First-principles data

Cu3O6Sc (space group Cmmm) by Boltzmann equation in the hybrid HSE06 => share of the lattice thermal conductivity that is tunnelling between modes at 300 K by the Boltzmann equation in HSE06 4.46 %, mean width of the phonons, as a share of their frequency, at 300 K by the Boltzmann equation in HSE06 5.47 %
B2MgMnO5 (space group P-1) by Boltzmann equation in the hybrid HSE06 => share of the lattice thermal conductivity that is tunnelling between modes at 300 K by the Boltzmann equation in HSE06 10.27 %, mean width of the phonons, as a share of their frequency, at 300 K by the Boltzmann equation in HSE06 2.35 %
Cu2In2SSe3 (space group C2) by Boltzmann equation in the hybrid HSE06 => share of the lattice thermal conductivity that is tunnelling between modes at 300 K by the Boltzmann equation in HSE06 1.84 %, ratio of the best direction's lattice thermal conductivity to the worst's at 300 K by the Boltzmann equation in HSE06 1.15, lattice thermal conductivity in its worst direction at 300 K by the Boltzmann equation in HSE06 5.29 W/(m K), mean width of the phonons, as a share of their frequency, at 300 K by the Boltzmann equation in HSE06 3.06 %, mean lattice thermal conductivity in HSE06 at 300 K 5.6 W/(m K)
double perovskite CaO6Sr2W (space group P21/c) by Boltzmann equation in the hybrid HSE06 => share of the lattice thermal conductivity that is tunnelling between modes at 300 K by the Boltzmann equation in HSE06 15.72 %, ratio of the best direction's lattice thermal conductivity to the worst's at 300 K by the Boltzmann equation in HSE06 1.17, lattice thermal conductivity in its worst direction at 300 K by the Boltzmann equation in HSE06 2.41 W/(m K), mean width of the phonons, as a share of their frequency, at 300 K by the Boltzmann equation in HSE06 3.40 %, mean lattice thermal conductivity in HSE06 at 300 K 2.6 W/(m K)
N6Sr5Ti2 (space group C2/c) by Boltzmann equation in the hybrid HSE06 => share of the lattice thermal conductivity that is tunnelling between modes at 300 K by the Boltzmann equation in HSE06 24.55 %, ratio of the best direction's lattice thermal conductivity to the worst's at 300 K by the Boltzmann equation in HSE06 1.32, lattice thermal conductivity in its worst direction at 300 K by the Boltzmann equation in HSE06 1.47 W/(m K), mean width of the phonons, as a share of their frequency, at 300 K by the Boltzmann equation in HSE06 2.99 %, mean lattice thermal conductivity in HSE06 at 300 K 1.7 W/(m K)
Hf3O8Sr2 (space group C2/m) by Boltzmann equation in the hybrid HSE06 => share of the lattice thermal conductivity that is tunnelling between modes at 300 K by the Boltzmann equation in HSE06 3.73 %, ratio of the best direction's lattice thermal conductivity to the worst's at 300 K by the Boltzmann equation in HSE06 1.68, lattice thermal conductivity in its worst direction at 300 K by the Boltzmann equation in HSE06 5.03 W/(m K), mean width of the phonons, as a share of their frequency, in HSE06 at 300 K 1.9 %, mean lattice thermal conductivity at 300 K by the Boltzmann equation in HSE06 6.92 W/(m K)
LiAlGeSi6As2 (space group P3m1) by Boltzmann equation in the hybrid HSE06 => share of the lattice thermal conductivity that is tunnelling between modes at 300 K by the Boltzmann equation in HSE06 0.46 %, ratio of the lattice thermal conductivity in HSE06 at 300 K in the best direction to that in the worst 8.2, lattice thermal conductivity in HSE06 at 300 K in the worst direction 4.44 W/(m K), mean width of the phonons, as a share of their frequency, in HSE06 at 300 K 0.5 %, mean lattice thermal conductivity at 300 K by the Boltzmann equation in HSE06 25.81 W/(m K)
C3N6Y2 (space group C2/m) by Boltzmann equation in the hybrid HSE06 => share of the lattice thermal conductivity that is tunnelling between modes at 300 K by the Boltzmann equation in HSE06 3.42 %, ratio of the best direction's lattice thermal conductivity to the worst's at 300 K by the Boltzmann equation in HSE06 2.00, lattice thermal conductivity in its worst direction at 300 K by the Boltzmann equation in HSE06 6.24 W/(m K), mean width of the phonons, as a share of their frequency, at 300 K by the Boltzmann equation in HSE06 1.63 %, mean lattice thermal conductivity at 300 K by the Boltzmann equation in HSE06 8.67 W/(m K), mean lattice thermal conductivity in HSE06 at 300 K in grains of 20 nm 3.7 W/(m K)